{"formula": "the reaction CH2OH* → CH2* + OH* on Si-terminated IrSi(011) (axes b < a < c)", "xc": "optB88-vdW//rev-vdW-DF2", "remark": "the same calculation in rev-vdW-DF2 missed its lab check", "activation barrier relative to the adsorbed reactant [eV]": 0.08}
{"formula": "gaseous Co(CO)(NO)⁻", "case": "doublet, anion of: carbonyl(nitrosyl)cobalt", "xc": "ωB97X-D3(BJ)", "zero-point vibrational energy (ZPVE) [eV]": 0.379, "lowest harmonic vibrational wavenumber [cm^-1]": 64, "highest normal-mode frequency (harmonic) [cm^-1]": 1931}